Simulation summary

When P63/mmc carbon(0001) deposited on Fm-3m potassium sulfide (111) is calculated with r2SCAN+rVV10 (remark: this method failed a lab check: work of separation), the work of separation is 0.239 J/m².

We ran r2SCAN+rVV10 on Fm-3m scandium antimonide (100) deposited on Fm-3m chromium nitride (100) (remark: this method failed a lab check: work of separation) and found that its work of separation is 1.47 J/m².